Computed values

* PtVO4 (space group I41md), (100) surface, on: cation: r²SCAN+U CO adsorption energy (ΔE_ads) at a cationic metal or metalloid center -1.30 eV, H2O adsorption energy (ΔE_ads) at a cationic metal or metalloid center -0.88 eV, CO adsorption energy minus H2O adsorption energy on a metal/metalloid cation -0.41 eV
* CrW8 (space group I4/mmm), Ru in dilute solid solution: r2SCAN E_sol(Ru) 0.31 eV, Ru dissolution enthalpy under solute-saturated conditions 0.38 eV, lattice volume change per dissolved ruthenium atom 2.0 Å³
* Na3Os4O12 (space group Im-3): r2SCAN crystallographic density D_x 7.87 g/cm3, E_hull (compound itself excluded from the hull) 28 meV per atom, cohesive energy 4.99 eV atom⁻¹, density of states at the Fermi level 0.53 per eV per atom
* Lu2UO6 (space group Immm): an optimally tuned hybrid with spin-orbit coupling calculated E_g 2.94 eV
* L11 NiCu (space group R-3m): r2SCAN shear modulus G 81 GPa, modulus of elasticity in tension 214 GPa [expt.: Cu0.5Ni0.5 (alloy, Fm-3m): Young's modulus 200 GPa (film, homogeneous annealed foil, (111) texture, in-plane, microtensile test)]
* Ag4Al4Sr3 (space group Immm): r2SCAN calculated E_g 0.00 eV
* MnPt7 (space group Fm-3m): r2SCAN calculated E_g 0.00 eV
* Cr23C6-type Fe23B6 (space group Fm-3m): r2SCAN ΔE_f -0.12 eV atom⁻¹
* B10Ni19Y3 (space group C2/m), C at an interstitial site: r2SCAN (remark: with the framework broken) single-atom carbon binding energy in the host -1.74 eV
* PtBe5 (space group F-43m): r2SCAN ΔE_f -0.48 eV atom⁻¹
* Hf5N2 (space group C2/c), (22-1) surface: LDA surface energy σ 2.25 J m⁻²
* NbTi2Zn (space group Fm-3m), spin polarization neglected: r2SCAN ΔE_f -0.05 eV atom⁻¹
* CHf3P(011) slab (space group Cmcm): r2SCAN electron work function 3.71 eV
* YFe2Ga (space group Pmma): r2SCAN mean atomic volume 17.1 A^3/atom
* AlN2Y (space group Pmc2_1): HSE06 calculated E_g^dir 3.31 eV
* GaAlO3 (space group R32): r2SCAN B_0 246 GPa
* witherite (BaCO3) (space group Pnma): r²SCAN+rVV10 B_0 57 GPa [expt.: bulk modulus 50.4 GPa (witherite, single crystal, 298 K, high-pressure X-ray diffraction)]
* CuTe2Y (space group I-42d): r²SCAN+rVV10 total magnetic moment per atom 0.00 μB per atom
* PbSb2Te4 (space group R-3m): r²SCAN+rVV10 crystallographic density D_x 6.87 g/cm3, E_hull (compound itself excluded from the hull) 7 meV per atom, cohesive energy 2.90 eV atom⁻¹
* GeRb3S3 (space group C2/m): r2SCAN total magnetic moment per atom 0.00 μB per atom
* Ga2GeMn5 (space group I4/mmm): r2SCAN ΔE_f -0.18 eV atom⁻¹
* Ca3Ga2Ge3O12 garnet: r2SCAN B_0 148 GPa [expt.: bulk modulus 165 GPa (garnet, single crystal, from measured elastic constants, Brillouin scattering)]
* CuLa3Si2 (space group Pnma): r²SCAN+rVV10 ΔE_f -0.64 eV atom⁻¹
* HfN3Zr2 (space group P-3m1), In in dilute solid solution: r2SCAN solution energy of In on the Hf site 2.19 eV, solution energy of In on the Hf site at saturation 2.19 eV, ΔV per In-for-Hf substitution 2.7 Å³
* In2LiPSe2 (space group I-4m2): HSE06 calculated E_g 1.88 eV
* CLa8O26Si5Sr2 (space group P1): HSE06 calculated E_g 6.50 eV
* Mo3Zn3N (space group Fd-3m): r²SCANh total magnetic moment per atom 0.05 μB per atom
* CS3Y4 (space group Cmmm): r²SCAN+rVV10 mean atomic volume 20.0 A^3/atom
* LuNaO8S2 (space group I-4): r2SCAN crystallographic density D_x 5.07 g/cm3, E_hull (compound itself excluded from the hull) 72 meV per atom, cohesive energy 4.98 eV atom⁻¹
* TaRuSb (space group F-43m): r²SCAN+rVV10, harmonic min. optical phonon freq. at Γ (DFT-r2SCAN, neg. if imag.) 165 cm-1, largest vibrational wavenumber at the Brillouin-zone centre (r2SCAN, LO shift omitted) 237 cm-1, DFT (r2SCAN) frequency of the lowest-lying period-doubling lattice mode (imaginary taken as negative) 105 cm-1, largest-magnitude imaginary frequency in the r2SCAN phonon spectrum (shown as negative, 0 if none) 0 cm-1, phonon cutoff frequency from r2SCAN 296 cm-1, phonon DOS centroid (r2SCAN) 173 cm-1
* GaInS3 (space group P6_1): r2SCAN E_b (hydrogenic donor) 44.4 meV, orbit radius of a donor electron in the hydrogenic model 17.3 Å, static relative permittivity ε_r screening a point charge 9.4
* NO32P7Sb8 (space group Cm): rev-vdW-DF2 ΔE_f -1.78 eV atom⁻¹